Computed values

| compound | space group | system | theory | remark | result |
|---|---|---|---|---|---|
| single interstitial Ru atom in a-HfAl2O5 | - | q = 0, ensemble mean over amorphous models, lowest-energy site in each | r2SCAN+rVV10 on r2SCAN geometries | not checked against measurements; a learned potential made the glass; the glass settled further in some cells | solution energy (against bulk Ru) 3.35 eV; solution energy (against a free Ru atom) -3.32 eV |
| amorphous HfO2 with 6.7 OH per nm² | - | C atom (bonded to 3 H and Si; one of 3 alike) of intact adsorbed SiHMe3, coverage 0.84 per nm² | HSE06 ΔSCF on r2SCAN+rVV10 geometries | not checked against measurements; one small patch, and a learned potential made the glass | core-level C 1s binding-energy shift (relative to C bonded to 3 H and Si in gaseous SiHMe3) -0.83 eV |
| CH3CH2O adsorbed on Ru(0001) precovered with 1.9 (Cp) per nm² | - | 1.59 nm² cell | rev-vdW-DF2 | this method missed its lab check on clean surfaces; the clean surface's cell may differ in width | change in adsorption energy from the clean surface (positive if weaker) 0.20 eV |
| amorphous SiO2 with 4.1 Si-CH3 per nm² | - | recoil ejection of O from the surface, O sitting 1.86 Å below the top atom, 2-fold coordinated to substrate Si, kicked straight out along the normal, lateral cell area 1.45 nm², 0 K | RPBE on r2SCAN geometries | not checked against measurements; a learned potential made the glass | frozen-atom removal energy (to take neutral O far away with every atom frozen) 8.40 eV |
| a-InGaZnO4 (cooling rate 270 K/ps) | - | In atom (bonded to 5 O; 3.92 Å from the defect) at an O vacancy (charge 0; the missing O was bonded to 1 In and 2 Ga; nearest metals Ga at 1.7 Å, In at 2.0 Å, Ga at 2.1 Å, Ga at 3.0 Å and Zn at 3.3 Å) | LAK on r2SCAN geometries | such values missed their lab check, which had only other elements; a learned potential made the glass; the sign means little, as η is near 1 | quadrupole coupling C_Q of ¹¹⁵In -101 MHz |
| bare tungsten(110) | - | reaction [C4H10O3Si]H* + MoCl5 → [C4H10O3Si]MoCl4* + HCl at a full inhibitor layer of butyltrihydroxysilane (bound by Si(nBu)(OH)3 → SiC4H11O3* + ½ H2; 5.4 per nm²), 1.48 nm² periodic slab model | r2SCAN+rVV10 | not checked against measurements | reaction energy (from the separated reactants to the separated products) 0.53 eV |
| reaction RhO(Cp)* → Rh(Cp)* + O* on Rh(211) | - | - | r2SCAN+rVV10//rev-vdW-DF2 | the same calculation in rev-vdW-DF2 missed its lab check; a bond is so stretched that an adsorbate may be little more than its pieces; the barrier may be far too high, as the path may not begin at the reactant's lowest pose; the slab's lower magnetic state isn't used | activation barrier from the adsorbed reactant 0.60 eV |
| 4H-carborundum | - | Si-site Pt, 4H structure, defect on Si_h with net charge -1 and 3 unpaired electrons | HSE | its small supercell probably lowers the symmetry; from a small supercell, whose images affect the defect strongly | distance from Pt to C (the 3 nearest C) 2.06 Å; stretching force constant between Pt and C (the 3 nearest C) 9.6 eV/Å²; distance from Pt to C (the 4th nearest C) 2.08 Å; stretching force constant between Pt and C (the 4th nearest C) 9.1 eV/Å² |
| diamond cubic elemental silicon | Fd-3m, #227 | Re interstitial, charge -1, spin 1, about Td symmetry, nucleus: Si with 4 Si at 2.36 Å, 6.08 Å from the atom with the most spin, mean of 24 alike | DD-PBE0 on HSE06 geometries | sensitive to the k-mesh; the isotropic part lacks core polarization | isotropic ²⁹Si hyperfine coupling a -5.34 MHz; axial ²⁹Si hyperfine coupling b (A∥ = a + 2b) -0.31 MHz |
| cubic boron monoarsenide | - | N interstitial | DD-RSH-CAM | a lower state may be missing; this method missed its lab check | transition level above valence band (+1/0) 0.60 eV; transition level below conduction band (+1/0) 1.19 eV; transition level above valence band (0/-1) 1.04 eV; transition level below conduction band (0/-1) 0.75 eV |
| otherwise clean GaN(10-10), with one Al atom in the nearest like top site that isn't bonded to the site | - | reaction CH3* + H* → CH4(g) (recombinative desorption) at two bonded surface atoms (Ga-CH3 and N-H), 1.32 nm² cell | HSE06-D3(BJ)//r2SCAN+rVV10 | not checked against measurements | reaction energy (to the separated products) 1.75 eV; reaction energy (to the adsorbed products, before desorption) 1.46 eV; desorption energy of the gaseous product 0.29 eV |
| aqueous cleavage of the Si-O bond of Si(OCH3)2(CH2OC(O)(C(CH3)(=CH2)))-OCH3 by acid hydrolysis with H3O⁺ | - | explicit solvation by 3 further H2O, 1 mol dm⁻³ etchant, by an associative mechanism | LC-ωPBE-D3(BJ)/SMD//B3LYP-D4 | this method missed its lab check; probably too high, as the hydronium must stay beside the bond | Gibbs energy barrier at 25 °C (largest rise from the reactants or any minimum reached first) 67.0 kJ/mol; log10 of the Eyring rate per bond in s⁻¹ (25 °C, 1 mol/L of etchant) 1.0 |
| gaseous RhCl2(NH2)⁻ | - | anion of: amidodichlororhodium | ωB97M-V//ωB97X-D3(BJ) | - | ground-state spin multiplicity 2 |
| TaSi2 (tantalum disilicide) | P6222, #180 | Ta-site Pt, element-rich limits at μi = μi(pure element) or where a vacancy formation energy reaches zero, other compounds neglected | PBEsol on r2SCAN geometries | not checked against measurements | solution energy (Ta-rich, Pt from bulk Pt) 1.81 eV; solution energy (Si-rich, Pt from bulk Pt) 0.06 eV |
| MoCl4(ads) on Mo(110) | - | - | optB88-vdW//rev-vdW-DF2 | the same calculation in rev-vdW-DF2 missed its lab check; some starts fell apart, so it may be short-lived | adsorption energy (negative if bound) -5.64 eV; formation energy (against Mo(s), HCl(g) and H2(g)) -6.44 eV |
| Σ9(111)/(-1-15)[1-10] asymmetric tilt GB in fcc Ir | - | - | PBEsol with spin–orbit coupling + Landauer transport | the same calculation in r2SCAN missed its lab check | specific resistance 0.539 fΩ m²; mean electron reflection probability (incident from the (111) grain) 48.6 %; mean electron reflection probability (incident from the (-1-15) grain) 51.9 %; Landauer conductance per area 0.9324 ×10¹⁵ S/m² |